Relaxed structures from a DFT study of interstitial F at the coincidence interface of Al3Sc(111) with Si-terminated 3C-SiC(111)

They can include metastable forms and reference structures, such as a clean host or a free molecule. Learned potentials proposed many of the starting structures, and made any amorphous part.

A slab (Al72C52FSc24Si52, net moment 12.8 μB), relaxed in r2SCAN with the first 42 atoms held:
201
Lattice="11.5584 0 0 -5.7792 10.0099 0 0 0 35.03" pbc="T T F"
Si 0.038 0.011 13.966
Si 3.166 0.738 13.956
Si 6.247 1.494 13.966
Si 9.35 2.297 14.007
Si 0.934 3.042 13.97
Si 4.047 3.822 13.999
Si 7.133 4.646 13.97
Si -1.353 5.386 13.966
Si 1.764 6.127 13.999
Si 4.901 6.952 13.999
Si -3.546 7.731 13.956
Si -0.467 8.432 13.956
Si 2.645 9.213 13.97
C 1.39 1.29 14.541
C 4.519 2.018 14.539
C -3.136 5.917 14.541
C -0.034 6.62 14.539
C 6.227 8.263 14.539
C -2.209 8.97 14.476
C 0.899 9.693 14.541
C 9.83 0.523 14.655
C 7.574 2.768 14.655
C -0.912 3.6 14.655
C 2.263 4.312 14.652
C 5.369 5.163 14.652
C 3.079 7.427 14.652
Al 4.756 1.57 16.538
Al -0.542 6.639 16.538
Al 6.497 8.692 16.538
Al 1.865 1.313 16.568
Al 10.68 1.352 16.554
Al 7.867 1.618 16.554
Al -2.055 3.921 16.554
Sc 6.381 3.928 16.563
Sc 0.688 4.052 16.563
Al -3.393 6.317 16.568
Sc 3.642 8.921 16.563
Al 0.681 9.271 16.568
Al 3.391 4.073 16.657
Al 5.011 6.259 16.657
Al 2.309 6.569 16.657
Sc -2.209 8.97 16.673
Si 3.125 0.759 6.491
Si 6.238 1.525 6.494
Si 9.35 2.297 6.495
Si 0.902 3.071 6.495
Si 4.013 3.837 6.494
Si 7.124 4.604 6.495
Si -1.321 5.378 6.494
Si 1.794 6.149 6.494
Si 4.905 6.915 6.494
Si -3.543 7.685 6.491
Si -0.428 8.457 6.491
Si 2.685 9.226 6.495
Si -5.763 9.998 6.494
C 9.798 0.501 7.078
C 1.347 1.274 7.076
C 4.458 2.041 7.075
C 7.57 2.808 7.078
C -0.877 3.583 7.078
C 2.236 4.353 7.08
C 5.347 5.118 7.08
C -3.101 5.888 7.076
C 0.015 6.661 7.075
C 3.129 7.429 7.08
C 6.238 8.199 7.075
C -2.208 8.97 7.069
C 0.907 9.739 7.076
Si 9.799 0.501 8.98
Si 1.348 1.276 8.979
Si 4.459 2.039 8.978
Si 7.57 2.806 8.98
Si -0.878 3.584 8.98
Si 2.235 4.355 8.982
Si 5.346 5.117 8.982
Si -3.102 5.888 8.979
Si 0.013 6.662 8.978
Si 3.131 7.429 8.982
Si 6.24 8.2 8.978
Si -2.209 8.97 8.971
Si 0.908 9.738 8.979
C 4.908 0.242 9.569
C 8.024 1.01 9.582
C -0.432 1.792 9.582
C 2.68 2.562 9.582
C 5.791 3.319 9.583
C 8.899 4.088 9.582
C 0.456 4.868 9.583
C 3.571 5.633 9.59
C 6.676 6.398 9.582
C -1.768 7.171 9.569
C 1.356 7.94 9.582
C 4.465 8.714 9.583
C -3.987 9.488 9.569
Si 4.91 0.235 11.464
Si 8.025 1.013 11.477
Si -0.433 1.792 11.477
Si 2.688 2.557 11.479
Si 5.794 3.31 11.48
Si 8.9 4.087 11.477
Si 0.447 4.87 11.48
Si 3.571 5.634 11.489
Si 6.677 6.407 11.479
Si -1.775 7.173 11.464
Si 1.348 7.937 11.479
Si 4.471 8.721 11.48
Si -3.982 9.493 11.464
C 0.017 0.01 12.069
C 3.135 0.768 12.053
C 6.256 1.513 12.069
C 9.35 2.297 12.101
C 0.894 3.083 12.083
C 4.023 3.842 12.098
C 7.117 4.591 12.083
C -1.341 5.368 12.069
C 1.793 6.138 12.098
C 4.897 6.921 12.098
C -3.556 7.689 12.053
C -0.426 8.444 12.053
C 2.701 9.227 12.083
Al 0.628 2.306 18.892
Sc 3.477 2.3 18.897
Al 6.431 2.31 18.888
Sc 9.351 2.297 18.923
Al 7.925 4.747 18.893
Al -0.738 4.82 18.886
Sc 6.506 7.219 18.899
Al -2.154 7.299 18.948
Sc 0.731 7.384 18.895
Al -3.681 9.76 18.949
Al 2.163 9.847 18.894
Al 5.022 9.772 18.888
Al -0.786 9.852 18.949
Al 2.08 4.807 18.964
Al 5.035 4.755 18.962
Al 3.601 7.34 18.962
Sc 0.67 0.623 21.249
Sc 6.465 0.645 21.25
Sc -2.196 5.624 21.248
Al 3.558 0.628 21.29
Al 9.356 0.624 21.287
Al -0.755 3.138 21.276
Al 2.106 3.136 21.28
Al 5.008 3.128 21.288
Al 7.9 3.131 21.278
Sc 3.576 5.637 21.275
Al 6.468 5.615 21.284
Al 0.686 5.65 21.289
Al -3.643 8.125 21.293
Al -0.757 8.149 21.288
Al 5.027 8.128 21.297
Al 2.143 8.154 21.282
Al -0.758 1.459 23.64
Al 2.119 1.463 23.643
Al 5.015 1.464 23.644
Al 7.907 1.467 23.638
Al -2.198 3.953 23.629
Al 3.573 3.966 23.645
Al -0.766 6.466 23.633
Al 2.129 6.469 23.648
Al -5.097 8.965 23.648
Al 0.677 8.975 23.634
Sc 0.688 3.97 23.654
Sc 6.461 3.964 23.65
Al -3.65 6.464 23.652
Al 5.018 6.465 23.662
Sc -2.209 8.971 23.658
Sc 3.571 8.963 23.67
Sc 0.655 7.307 25.941
Al 0.695 2.346 26.044
Sc 3.569 2.296 25.966
Sc 9.369 2.284 25.982
Al -0.728 4.783 26.039
Al 7.925 4.777 26.004
Al -2.215 7.334 26.047
Sc 6.451 7.296 26.014
Al -3.636 9.793 26.044
Al -0.804 9.799 26.042
Al 2.121 9.802 26.034
Al 5.015 9.817 26.015
Al 6.467 2.346 26.055
Al 2.123 4.809 26.08
Al 5.023 4.788 26.059
Al 3.562 7.355 26.118
Sc 0.691 0.662 28.318
Sc 6.439 0.651 28.324
Al 6.605 5.452 28.33
Sc -2.174 5.626 28.323
Al 1.998 8.198 28.392
Al 3.566 0.621 28.505
Al 9.351 0.583 28.501
Al 5.027 3.14 28.488
Al 7.948 3.099 28.526
Al -0.714 3.163 28.5
Al 2.122 3.163 28.505
Al 0.702 5.623 28.485
Sc 3.615 5.696 28.463
Al -3.645 8.157 28.502
Al -0.816 8.169 28.503
Al 5.043 8.274 28.531
F 4.587 7.037 29.775
